Q: What does r2SCAN+SOC give for the Ta₄C₂SbAs(112̄0) surface (P6̄m2, no. 187) (d_slab = 5.0 Å) (remark: doubtful: it includes the strain energy of another functional's geometry)?
A: The surface energy is 2.1 J/m².

Q: What does r2SCAN+rVV10 give for the Y₂NBi(100) surface (P4/nmm, no. 129) (d_slab = 11.3 Å)?
A: The surface energy is 1.3 J/m².

Task: estimate the r2SCAN+rVV10 result for the (100) surface of MoPtNi2 (I-4m2) (3.6 Å film).
Answer: surface energy 3.0 J/m²

Q: What does GGA-PBEsol give for the (001) surface of Ti3Rh (Cmcm) (17.5 Å film)?
A: The surface energy is 2.2 J/m².

Task: estimate the r²SCAN result for the FePt₂Ni₂(112̄0) surface (R3m, no. 160) (d_slab = 9.3 Å).
Answer: surface energy 2.1 J/m²

Q: What does r2SCAN+D3(BJ)+SOC give for the ordered Cd₀.₅Zn₀.₅S(100) surface (Pmn2₁, no. 31) (d_slab = 5.9 Å) (remark: doubtful: it includes the strain energy of another functional's geometry)?
A: The surface energy is 0.6 J/m².

Q: What does r2SCAN+rVV10 give for the (100) surface of BeAg2SnSe4 (I-4) (14.7 Å film) (remark: doubtful: it includes the strain energy of another functional's geometry)?
A: The surface energy is 0.9 J/m².

Q: What does vdW-DF3-opt2 give for the Al₃BP₃As(100) surface (Pmm2, no. 25) (d_slab = 9.2 Å) (remark: doubtful: it includes the strain energy of another functional's geometry)?
A: The surface energy is 1.0 J/m².

Task: estimate the r²SCAN result for the SrAu₂SiSe₄(100) surface (I222, no. 23) (d_slab = 16.4 Å).
Answer: surface energy 0.4 J/m²

Task: estimate the r²SCAN result for the Y₄Ga₂N(001) surface (I4/mmm, no. 139) (d_slab = 22.3 Å).
Answer: surface energy 0.8 J/m²

Task: estimate the DFT-LDA result for the TaNbSn(100) surface (I4mm, no. 107) (d_slab = 5.3 Å) (remark: doubtful: it includes the strain energy of another functional's geometry).
Answer: surface energy 2.4 J/m²

Task: estimate the bond-order (force field) result for the (010) surface of Cd4ZnTe5 (Cm) (9.0 Å film).
Answer: surface energy 0.6 J/m²

Q: What does AM05 give for the NiZrP₂(100) surface (P4/nmm, no. 129) (d_slab = 3.6 Å) (remark: doubtful: it includes the strain energy of another functional's geometry)?
A: The surface energy is 1.8 J/m².

Task: estimate the HSE result for the MoPt₅Cu₄(110) surface (P4/mmm, no. 123) (d_slab = 5.8 Å) (remark: doubtful: it includes the strain energy of another functional's geometry).
Answer: surface energy 2.1 J/m²

Q: What does r²SCAN give for the Rh₆Al₂B(111) surface (Fm3̄m, no. 225) (d_slab = 18.0 Å)?
A: The surface energy is 2.0 J/m².

Task: estimate the DFT-LDA result for the NiAu₂Zn₃(110) surface (P4/mmm, no. 123) (d_slab = 8.5 Å) (remark: doubtful: it includes the strain energy of another functional's geometry).
Answer: surface energy 1.9 J/m²

Task: estimate the r²SCAN result for the Pd₅Sn(100) surface (C2/m, no. 12) (d_slab = 16.5 Å).
Answer: surface energy 1.6 J/m²

Q: What does HSE give for the (110) surface of Ag2Cu3 (P4/nmm) (8.1 Å film) (remark: doubtful: it includes the strain energy of another functional's geometry)?
A: The surface energy is 1.1 J/m².

Task: estimate the HSE result for the Ba₂Au₆AgZn(010) surface (C2/m, no. 12) (d_slab = 10.3 Å) (remark: doubtful: it includes the strain energy of another functional's geometry).
Answer: surface energy 0.6 J/m²

Q: What does r2SCAN+SOC give for the ScPt₂Zn₂Ga₂(0001) surface (R3̄m, no. 166) (d_slab = 6.9 Å) (remark: doubtful: it includes the strain energy of another functional's geometry)?
A: The surface energy is 1.3 J/m².

Task: estimate the PET-OMat-S+D3(BJ) (machine-learned potential) result for the Cd₄AsSe₂I(100) surface (I4̄2m, no. 121) (d_slab = 12.4 Å).
Answer: surface energy 0.5 J/m²

Task: estimate the HSE result for the SrCa₂Au₃(101) surface (P4/mmm, no. 123) (d_slab = 6.9 Å) (remark: doubtful: it includes the strain energy of another functional's geometry).
Answer: surface energy 0.7 J/m²

Q: What does PET-OMAD-S (machine-learned potential) give for the Ru₂PtGa₃(101) surface (P4/mmm, no. 123) (d_slab = 8.6 Å)?
A: The surface energy is 2.1 J/m².

Task: estimate the r²SCAN result for the SbPS₄(110) surface (C222₁, no. 20) (d_slab = 10.9 Å) (remark: doubtful: the cells may differ in a second way, such as a distortion that only some of them made, so their differences needn't come from the stated change).
Answer: surface energy -0.1 J/m²

Task: estimate the DFT-LDA result for the Zr₄Zn₂S(100) surface (C2/m, no. 12) (d_slab = 4.4 Å) (remark: doubtful: it includes the strain energy of another functional's geometry).
Answer: surface energy 2.0 J/m²

Q: What does GGA-PBEsol give for the Y₂IrNi(100) surface (P2₁/m, no. 11) (d_slab = 5.2 Å)?
A: The surface energy is 1.0 J/m².

Q: What does GGA-PBEsol give for the Au₃Cu₂Zn₃(101̄0) surface (P6̄2m, no. 189) (d_slab = 18.1 Å)?
A: The surface energy is 1.2 J/m².

Q: What does GGA-PBEsol give for the Cu₂SnBi(101̄0) surface (P3̄m1, no. 164) (d_slab = 11.0 Å)?
A: The surface energy is 0.7 J/m².

Q: What does BEEF-vdW give for the Hf₂CuGa₂(100) surface (P4/mbm, no. 127) (d_slab = 6.3 Å) (remark: doubtful: it includes the strain energy of another functional's geometry)?
A: The surface energy is 1.9 J/m².

Q: What does DFT-LDA give for the BaZnO₂(100) surface (Pna2₁, no. 33) (d_slab = 15.8 Å) (remark: doubtful: it includes the strain energy of another functional's geometry)?
A: The surface energy is 0.6 J/m².

Q: What does SevenNet-l3i5 (machine-learned potential) give for the RuNbO₄(110) surface (I4₁md, no. 109) (d_slab = 9.6 Å)?
A: The surface energy is 1.0 J/m².

Q: What does mBEEF give for the ordered Cd₀.₂Zn₀.₈Se₀.₈Te₀.₂(100) surface (I4̄m2, no. 119) (d_slab = 4.1 Å) (remark: doubtful: it includes the strain energy of another functional's geometry)?
A: The surface energy is 0.2 J/m².